DFT results

According to HSE06, NaScO2 [R-3m] (at 12 GPa) has a cell volume per atom of 15 Å3/atom.